ScNi3B2 [Imma], neutral Ni-on-Sc antisite, 36-atom cell by HSE06 -> density of states N(E) averaged over approximately E_F ± 0.4 eV 0.310 states/eV per atom